Within spin-polarized r2SCAN+rVV10 on geometries relaxed without spin, a shorted FeCAP made of (001)-oriented Pca21 Hf₀.₅Zr₀.₅O₂ and (111)-oriented, titanium-terminated TiN electrodes (8 cation planes thick, ordered alloy, rock-salt TiN strained to fit the film, abrupt single-domain model, polarization counted from cubic fluorite, with Ti in place of all the outermost cations at its top interface, at the bottom electrode) (remark: the same calculation in r2SCAN+rVV10 missed its lab check; sensitive to spin; includes any change in the interface's bonding) is found to have a change in the electron barrier on polarization switching (pointing away from the electrode minus toward it) of 0.38 eV.
Within RPBE on r2SCAN+rVV10 geometries, a zero-bias (short-circuit) wurtzite AlN(0001) capacitor with two RuO₂-terminated SrRuO₃(001) contacts (8 cation planes thick, cubic perovskite SrRuO3 strained to fit the film, single domain) (remark: the same calculation in r2SCAN+rVV10 missed its lab check; an electrode reconstructed; an interface reacted; sensitive to spin; includes any change in the interface's bonding) is found to have a change in the electron barrier on polarization switching (pointing away from the electrode minus toward it) of 0.79 eV.
the short-circuited NbN(111)/wz-Ga₀.₆₇Sc₀.₃₃N(0001)/NbN(111) heterostructure with each electrode terminated by its Nb plane (8 cation layers, ordered alloy whose minority cations form zigzag chains, rocksalt NbN pseudomorphic to the film, single ferroelectric domain, abrupt junctions) was studied in PBEsol on r2SCAN+rVV10 geometries (remark: the same calculation in r2SCAN+rVV10 missed its lab check; the electrode is strained by up to 6.2%; includes any change in the interface's bonding), where its change in the electron barrier on polarization switching (pointing away from the electrode minus toward it) equals 0.17 eV.
a shorted capacitor of polar (Pca21) Hf0.5Zr0.5O2 (001) between W(110) electrodes (8 cation planes thick, ordered alloy, bcc W strained to fit the film, abrupt single-domain model, polarization counted from cubic fluorite, with 1/2 O added for each outermost cation at its top interface, at the bottom electrode) was studied in RPBE on r2SCAN+rVV10 geometries (remark: the same calculation in r2SCAN+rVV10 missed its lab check; includes any change in the interface's bonding), where its change in the electron barrier on polarization switching (pointing away from the electrode minus toward it) equals -0.33 eV.
Within r2SCAN+rVV10, the short-circuited RhAl(001)/wz-Al₀.₆₇Sc₀.₃₃N(0001)/RhAl(001) heterostructure with each electrode terminated by its Al plane (thickness 8 cation layers, zigzag-chain ordering of the minority cation, RhAl in the CsCl structure strained to the film's in-plane lattice, single domain, abrupt interfaces) (remark: this method missed its lab check; the electrode is strained by up to 5.3%; includes any change in the interface's bonding) is found to have a change in the electron barrier on polarization switching (pointing away from the electrode minus toward it) of -1.12 eV, a change in the electron barrier on polarization switching (pointing away from the electrode minus toward it, scaled to a thick film) of -1.03 eV and an effective screening length of -0.043 Å.
Within PBEsol on r2SCAN+rVV10 geometries, a shorted capacitor of wurtzite Al0.67Sc0.33N (0001) between Ti-ended TiN(111) electrodes (6 cation planes thick, ordered alloy with zigzag chains of the rarer cation, rock-salt TiN strained to fit the film, abrupt single-domain model) (remark: the same calculation in r2SCAN+rVV10 missed its lab check; the electrode is strained by up to 5.6%; the film is so thin that its interfaces distort its middle; a band edge may be pinned at the Fermi level; includes any change in the interface's bonding) is found to have a change in the electron barrier on polarization switching (pointing away from the electrode minus toward it) of -1.27 eV.
Within LDA on r2SCAN+rVV10 geometries, a shorted capacitor of tetragonal (P4mm) PbTiO3 (001) between SrO-ended SrRuO3(001) electrodes (17 cation planes thick, ending in TiO2, cubic perovskite SrRuO3 strained to fit the film, abrupt single-domain model) (remark: the same calculation in r2SCAN+rVV10 missed its lab check; sensitive to spin; carriers spilled into the film in r2SCAN+rVV10, so barriers and fields reflect a pinned band edge, not the interface; includes any change in the interface's bonding) is found to have a change in the electron barrier on polarization switching (pointing away from the electrode minus toward it) of 1.26 eV.
Within r2SCAN+rVV10, ferroelectric t-PbTiO₃(001) (P4mm) between (001)-oriented platinum plates with no voltage across them (16 cation planes thick, ending in TiO2 below and PbO above, fcc Pt strained to fit the film, abrupt single-domain model, at the top electrode) (remark: this method missed its lab check; a band edge is near the Fermi level in r2SCAN+rVV10, so carriers may spill into the film; includes any change in the interface's bonding) is found to have a change in the electron barrier on polarization switching (pointing away from the electrode minus toward it) of 0.24 eV, a change in the electron barrier on polarization switching (pointing away from the electrode minus toward it, scaled to a thick film) of 0.27 eV and an effective screening length of 0.013 Å.